DFT results

When the Sc + Cs system (two neutral atoms in free space) (most stable electronic state found, E = 0 for the dissociated atoms) is calculated with scalar-relativistic ωB97M-V (remark: not checked against measurements), the interatomic potential at 0.6 Å is 1075.9 eV, the interatomic potential at 0.7 Å is 643.4 eV, the interatomic potential at 0.8 Å is 413.8 eV, the interatomic potential at 0.9 Å is 279.1 eV, the interatomic potential at 1 Å is 191.6 eV and the interatomic potential at 1.1 Å is 130.4 eV.
When an O atom (bonded to 3 In and 1 Ga; 2.44 Å from the defect) at interstitial H (charge -1; as H on metal; nearest metals Ga at 1.7 Å, In at 1.9 Å, Zn at 2.2 Å, Ga at 3.0 Å and In at 3.4 Å) in amorphous InGaZnO_x (In/Ga/Zn molar ratio 3/1/2) is calculated with HSE06 on r²SCAN geometries (remark: such values missed their lab check; a learned potential made the glass; the structure isn't a minimum in HSE06; usually not the lowest form at this charge), the ¹⁷O C_Q is -1.81 MHz.
We ran rev-vdW-DF2 on r²SCAN+rVV10 geometries on the reaction Si-O + H2O → Si-OH + H-O of one molecule with one Si-O bond in fluorosilicate glass (SiOF) with 7% F (modelled as Si36F8O68) (at one 1.62 Å bond picked as typical, with the attacked Si bonded to 4 O, and the leaving O to 2 Si at an angle of 135° to the bond) (remark: the same calculation in r2SCAN+rVV10 missed its lab check on reaction energies; the glass is a bond-switching model) and found that its ΔE_rxn (vs. free molecule + empty glass, negative = favourable) is 0.43 eV.
We ran HSE06 on r²SCAN geometries on an O atom (neighbours Ga at 1.81 Å (which has 4 O), Zn at 1.90 Å (4 O), Zn at 1.97 Å (5 O); 2.46 Å from the defect) at an O vacancy holding two H (charge +1; as unbonded H and H on metal; the missing O was bonded to 3 Ga; nearest metals Ga at 1.7 Å, Ga at 2.1 Å, Ga at 2.5 Å, Ga at 3.0 Å and Ga at 3.4 Å) in amorphous GaZnO_x (Ga/Zn = 5/1) (remark: a learned potential made the glass; this form is never the stable one in HSE06) and found that its site-projected s spin magnetisation (PAW sphere) is 0.003 electrons and its on-site p spin magnetisation within the PAW radius is 0.046 electrons.
When the gas-phase dissociative electron attachment e⁻ + Mo(CO)2(CNMe) → Mo(CO)2⁻ + CNMe (CNMe: methyl isocyanide) is calculated with r²SCAN-D4//ωB97X-D3(BJ) (remark: not checked against measurements), the 0 K thermochemical threshold energy is 1.30 eV.
We ran HSE06 hybrid DFT on a Hf atom (bonded to 7 O at 2.08 to 2.29 Å; 4.8 Å into the amorphous HfO2 from the interface) in a stack of amorphous HfO2 on amorphous InGa3Zn2O8 (remark: one small model of the interface) and found that its IAO-derived net atomic charge q(Hf) in the ground state is 1.56 e.
When Si–O bond cleavage in Si(OH)₃-OSiH₃ (a cluster model of SiO₂) by H₃PO₄ in aqueous solution (explicit solvation by 3 further H2O, 1 mol dm⁻³ etchant, by an associative mechanism) is calculated with ωB97M-V/SMD//B3LYP-D4 (remark: this method missed its lab check), the electronic energy of the pre-reaction complex with respect to the separated reactants is -47.6 kJ/mol, the TS1 electronic energy relative to the free reactants (Si-O bond forms) is -20.7 kJ/mol, the electronic energy change from the separated reactants to the first intermediate (adduct) is -26.1 kJ/mol, the relative electronic energy of TS2 (H transfer, separated reactants as zero) is -3.0 kJ/mol, the electronic energy ΔE of intermediate 2 (adduct) referenced to the free reactants is -10.3 kJ/mol and the electronic energy of TS3 (Si-O bond cleavage) relative to the separated reactants is -4.4 kJ/mol.
When an In atom (bonded to 6 O; 3.80 Å from the defect) at interstitial H (charge -1; as H on metal; nearest metals In at 1.8 Å, In at 1.9 Å, Ga at 3.1 Å, Ga at 3.3 Å and In at 3.3 Å) in amorphous In-Ga-Zn oxide (In:Ga:Zn = 10:1:1) is calculated with r2SCAN meta-GGA (remark: such values missed their lab check, which had only other elements; a learned potential made the glass; usually not the lowest form at this charge; includes a lasting rearrangement of the glass), the C_Q(¹¹⁵In) is 360 MHz and the η (EFG) is 0.80.
When the aqueous cleavage of the Si-O bond of Si(OH)3-OH by HF with acetic acid (microsolvated by 3 additional H2O, c(preassociated etchant) = 1 mol/L, associative path) is calculated with ωB97M-V/SMD//B3LYP-D4 (remark: this method missed its lab check; in ωB97M-V/SMD it lies below a neighboring minimum, so is no barrier from that side), the ΔG of TS2 vs. separated reactants (H transfer, 25 °C) is 26.8 kJ/mol.
We ran r²SCAN-D4/SMD//B3LYP-D4 on the aqueous reaction of HCl with Si(NHSiH₃)₂(OH)–NHSiH₃ (a molecular model of silicon nitride) to cleave the Si–N linkage (microsolvated by 3 additional waters, 1 M etchant with its components preassociated, direct no-adduct channel other than the lowest identified) (remark: this method missed its lab check; ωB97M-V's Si-N barriers are far below those from measured etch rates) and found that its Gibbs energy of activation at 25 °C taken as the largest increase from the reactants or any preceding minimum is 55.6 kJ/mol.
When WOCl₄ on bare C54-phase TiSi₂(001) (intact molecule, surface coverage 0.64 nm^-2) is calculated with rev-vdW-DF2 (remark: the thin slab distorts; the surface is metastable, as it has a lower form), the length of the shortest adsorbate-to-surface O-Ti bond is 1.86 Å.
We ran r²SCAN+rVV10 on a single Si adatom on bare GaN(10-10) (remark: this method missed its lab check on barriers; the adatom is metastable, as it's lower once it enters or rearranges the surface; the program warned about an electronic state) and found that its hopping diffusion barrier along the second easiest direction is 2.079 eV.